Simulation summary

## α-cristobalite SiO2(101) with 4.9 single silanols per nm², O atom (in C2H8GaHfO3; bonded to H and Hf; accepting an H bond from O) of the adsorbed product of the step Hf-O-H* + GaMe3 → Hf-O-GaMe2* + CH4 (earlier: HfCl4 binds at O-H and loses Cl as HCl, then H2O replaces the grafted group's Cl with OH, releasing HCl (three times)), coverage 0.61 per nm²
HSE06 ΔSCF on r2SCAN+rVV10 geometries results
remark: its lab check passed, but had no case like this; the product may have lower forms
core-level O 1s binding energy (from the vacuum level of the adsorbate-free surface, calibrated to one measured line): 537.73 eV
core-level O 1s binding-energy shift (relative to the substrate's own line): -0.22 eV

## low-density amorphous InGaZnO4 (5.53 g/cm³), O atom (bonded to 2 In and 2 Zn; 3.40 Å from the defect) at an O vacancy holding two H (charge +2; as one H on metal and a hydroxyl; the missing O was bonded to 3 In and 1 Ga; nearest metals Ga at 1.9 Å, In at 2.3 Å, In at 2.4 Å, In at 2.6 Å and In at 3.5 Å)
r2SCAN results
remark: such values missed their lab check; a learned potential made the glass; includes a lasting rearrangement of the glass
quadrupole coupling C_Q of ¹⁷O: 3.19 MHz
field-gradient asymmetry η: 0.69

## rutile TiO2, (110) film strained 50% of the way to the lattice of RhO2, space group Cmm2, the ideal rutile cell's axes a ≤ b
LDA results
remark: the same calculation in r2SCAN+rVV10 missed its lab check; functionals disagree on how polar it is; the cell is polar, so this may be a frozen ferroelectric's response; its symmetry isn't settled; r2SCAN+rVV10 missed a lab check of how strain shifts anatase's soft mode; undoped rutile TiO2 comes out much too soft
soft-mode frequency along a: 88 cm-1
soft-mode frequency along b: 88 cm-1
soft-mode frequency along c: 21 cm-1
soft-mode share of the ionic permittivity along a: 0.69
soft-mode share of the ionic permittivity along b: 0.69
soft-mode share of the ionic permittivity along c: 0.96

## H elimination from cyclo[CH2CHCHCHCHCH]* to give C6H6* and H* on the (10-11) facet of Ru
rev-vdW-DF2 results
remark: the saddle is mainly another motion than the bond's breaking
C-H distance in the transition state (breaking bond): 1.16 Å
magnitude of the transition state's imaginary frequency (rigid slab): 205 cm-1
net Bader charge on the adsorbate in the transition state: -0.54 e
zero-point correction to the forward barrier: -0.07 eV

## free-standing (001) slab of polar orthorhombic (Pca21) HfO2 with 6 cation layers, polar axis c, with 2 H2O taken up on each face per 26 Å² cell, faces named by its polarization as cut
PBEsol on r2SCAN+rVV10 geometries results
remark: the same calculation in r2SCAN+rVV10 missed its lab check; the film left that phase as it relaxed, and what it became depends on the search; rough, as the bare film leaves this phase
energy change from the bare film (per H2O taken up, negative if favorable): -1.483 eV

## the reaction Ru(cyclo[CCHCHCHCH])* → Ru* + cyclo[CCHCHCHCH]* on Ru/Si-terminated CsCl-type RuSi(110)
harmonic transition-state theory on r2SCAN+rVV10//rev-vdW-DF2 results
remark: the same calculation in rev-vdW-DF2 missed its lab check on barriers; no saddle, and the path may rise further
log10 of the forward rate constant in s⁻¹ (200 °C): -5.2
log10 of the forward rate constant in s⁻¹ (300 °C): -1.9
log10 of the forward rate constant in s⁻¹ (400 °C): 0.4
log10 of the backward rate constant in s⁻¹ (300 °C, per site at unit coverages): 7.6

## gaseous Ti(C5Me5)⁺, cation of: (pentamethylcyclopentadienyl)titanium
ωB97M-V//ωB97X-D3(BJ) results
ground-state spin multiplicity: 3

## Mo (Im-3m), Co solute atom at the (110) surface, unreconstructed, with the step along [1-11], on the vicinal (5 4 -1) surface with terraces 11.5 Å wide, one Co per 8.1 Å of step, relative to Co in place of a top-layer Mo atom in the terrace's middle
PBEsol results
remark: not checked against measurements
site energy (in place of a step-edge Mo atom): -0.31 eV
site energy (in place of a top-layer Mo atom at the step's foot): 0.47 eV
site energy (attached to the step as an adatom, with the extra Mo atom at the bulk's energy): -0.02 eV
site energy (as an adatom on the terrace, with the extra Mo atom at the bulk's energy): 0.46 eV

## Si, substitutional antimony impurity adjacent to the vacancy (Sb_Si–v_Si), charge 0, spin 1/2, about Cs symmetry, nucleus: Si with 4 Si at 2.36 Å, 5.92 Å from the atom with the most spin
DD-PBE0 on HSE06 geometries results
remark: the ground state is unsure
net spin on the atom (in its Voronoi cell): 0.016 electrons

## the gas-phase dissociative electron attachment e⁻ + RuMe(CO)2 → Ru(CO)2 + CH3⁻
ωB97M-V//ωB97X-D3(BJ) results
remark: not checked against measurements
thermochemical threshold energy at 0 K: 2.25 eV

## O2 Zr1 (Pca21), cerium on the zirconium site (Ce_Zr), in the growth that favours it most, with chemical potentials relative to the elements of -4.6 eV for Ce and -4.62 eV for Zr
r2SCAN with HSE06 band edges results
remark: not checked against measurements
formation energy with Fermi level at valence band top (charge +2): -0.52 eV
formation energy with Fermi level at valence band top (charge 0): 0.65 eV
formation energy with Fermi level at valence band top (charge -1): 4.34 eV
formation energy with Fermi level in mid gap: 0.65 eV

## Al3Sc (Pm-3m), Ni migration by the vacancy mechanism, on Al's site, paired with a vacancy of Al
optB86b-vdW on r2SCAN geometries results
remark: the same calculation in r2SCAN missed its lab check
activation energy of diffusion at a fixed vacancy concentration: 1.29 eV

## (0001) surface of β-Si3N4 with NH2 and NH coverages of 6.0 and 6.0 nm⁻², C atom (in C6H15O3Si; bonded to 2 H, O and C; one of 3 alike) of the adsorbed product of the step N-H* + Si(OEt)4 → N-Si(OEt)3* + EtOH, coverage 0.67 per nm²
r2SCAN+rVV10 results
remark: the product may have lower forms
shortest bond length C-H: 1.09 Å
longest bond length C-H: 1.10 Å
bond length C-O: 1.42 Å
bond length C-C: 1.52 Å
height above the adsorbate-free surface's top heavy atom: 2.5 Å

## Al7 N8 Sc1 (Cm), zinc on the aluminum site (Zn_Al), an ordered alloy, on the 2a site with 4 N neighbours at a mean 1.91 Å
DD-RSH-CAM results
distance from the Zn atom to its nearest neighbour, N (charge +1): 1.96 Å
displacement of the Zn atom from the lattice site (charge +1): 0.49 Å
distance from the Zn atom to its nearest neighbour, N (charge 0): 2.02 Å
displacement of the Zn atom from the lattice site (charge 0): 0.15 Å
distance from the Zn atom to its nearest neighbour, N (charge -1): 2.02 Å
displacement of the Zn atom from the lattice site (charge -1): 0.03 Å

## XeF2 on AlN(0001) with the top Al atoms 75% NH2- and 25% NH3-covered, coverage 1.00 per nm², reacted: split into Xe (unbound), F (unbound) and F (on Al), 2 Xe-F bonds opened
ωB97M-V//r2SCAN+rVV10 results
remark: not checked against measurements; the slab has an unscreened polarization field; other products may be lower
reactive adsorption energy from the gas (negative if exothermic): -4.61 eV